| Formula | Case | Functional | Remark | Initial-state Zn 1s core-level shift (CLS) from the mean Zn binding energy in the defect-free film [eV] | Zn 1s binding energy shift without final-state effects, relative to the same atom in the absence of the defect [eV] |
|---|---|---|---|---|---|
| Ga-Zn-O in the amorphous phase (Ga:Zn at. ratio 1:1) | Zn atom (bonded to 4 O; 3.74 Å from the defect) at an O vacancy holding one H (charge +1; as H on metal; the missing O was bonded to 1 Ga and 2 Zn; nearest metals Ga at 1.7 Å, Zn at 2.0 Å, Zn at 2.2 Å, Zn at 2.9 Å and Zn at 3.8 Å) | r2SCAN meta-GGA | not checked against measurements; a learned potential made the glass; without the cell's charged background, about 0.2 eV higher per unit of positive charge; with the core hole its sign may differ | -0.10 | 0.08 |
| amorphous Ga-Zn oxide (Ga:Zn = 1:5) | Zn atom (bonded to 4 O; 3.54 Å from the defect) at interstitial H (charge -1; as a hydroxyl; nearest metals Zn at 2.4 Å, Zn at 2.6 Å, Zn at 2.7 Å, Zn at 2.7 Å and Zn at 2.7 Å) | r2SCAN meta-GGA | not checked against measurements; a learned potential made the glass; metals trap two of the electrons, and in HSE06 such forms are almost never as stable as charge +1; includes a lasting rearrangement of the glass; without the cell's charged background, about 0.2 eV higher per unit of positive charge; with the core hole its sign may differ | 0.19 | -0.03 |
| amorphous Ga-Zn oxide (Ga:Zn = 2:1) | Zn atom (bonded to 4 O; 1.69 Å from the defect) at an O vacancy (charge +2; the missing O was bonded to 2 Ga and 1 Zn; nearest metals Zn at 1.7 Å, Ga at 2.2 Å, Ga at 2.6 Å, Ga at 3.1 Å and Zn at 3.1 Å) | r2SCAN meta-GGA | not checked against measurements; a learned potential made the glass; includes a lasting rearrangement of the glass; without the cell's charged background, about 0.2 eV higher per unit of positive charge; with the core hole its sign may differ | 0.07 | -0.07 |
| In-Zn-O in the amorphous phase (In:Zn at. ratio 1:5) | Zn atom (bonded to 4 O; 3.78 Å from the defect) at an O vacancy holding two H (charge +2; as one H on metal and a hydroxyl; the missing O was bonded to 2 In and 2 Zn; nearest metals Zn at 1.9 Å, Zn at 1.9 Å, In at 2.6 Å, In at 2.9 Å and Zn at 3.3 Å) | r2SCAN meta-GGA | not checked against measurements; a learned potential made the glass; without the cell's charged background, about 0.2 eV higher per unit of positive charge; with the core hole its sign may differ | -0.05 | -0.11 |
| In-Zn-O in the amorphous phase (In:Zn at. ratio 1:2) | Zn atom (with a share of the trapped electrons; neighbours O at 1.93 and 2.00 Å; nearest metal Zn at 2.55 Å; 1.6 Å from the defect) at an O vacancy holding one H (charge -1; as H on metal; the missing O was bonded to 4 Zn; nearest metals Zn at 1.6 Å, Zn at 1.6 Å, Zn at 1.8 Å, Zn at 2.1 Å and Zn at 3.3 Å) | r2SCAN meta-GGA | not checked against measurements; a learned potential made the glass; it may ionize in a larger cell; metals trap two of the electrons, and in HSE06 such forms are almost never as stable as charge +1; without the cell's charged background, about 0.2 eV higher per unit of positive charge; with the core hole its sign may differ | 1.19 | 1.06 |
| amorphous In-Zn oxide (In:Zn = 2:1) | Zn atom (bonded to 4 O; 3.74 Å from the defect) at an O vacancy holding two H (charge 0; as two H on metals; the missing O was bonded to 1 In and 2 Zn; nearest metals Zn at 2.0 Å, In at 2.1 Å, Zn at 2.3 Å, In at 3.4 Å and In at 3.4 Å) | r2SCAN meta-GGA | not checked against measurements; a learned potential made the glass; with the core hole its sign may differ | -0.24 | -0.04 |
| amorphous InGaZnO_x (In/Ga/Zn molar ratio 1/1/4) | Zn atom (bonded to 5 O; 3.67 Å from the defect) at an O vacancy (charge 0; the missing O was bonded to 1 Ga and 2 Zn; nearest metals Ga at 1.5 Å, Zn at 1.7 Å, Zn at 2.2 Å, Zn at 3.1 Å and Zn at 3.2 Å) | r2SCAN meta-GGA | not checked against measurements; a learned potential made the glass; with the core hole its sign may differ | 0.12 | 0.00 |
| amorphous Ga-Zn oxide (Ga:Zn = 1:2) | Zn atom (neighbours O at 1.90, 1.95 and 2.02 Å; H at 1.66 Å; nearest metal Zn at 2.81 Å; 1.66 Å from the defect) at an O vacancy holding one H (charge +1; as H on metal; the missing O was bonded to 4 Zn; nearest metals Zn at 1.7 Å, Zn at 2.0 Å, Zn at 2.2 Å, Zn at 2.7 Å and Zn at 3.2 Å) | r2SCAN meta-GGA | not checked against measurements; a learned potential made the glass; without the cell's charged background, about 0.2 eV higher per unit of positive charge; with the core hole its sign may differ | 0.74 | 0.71 |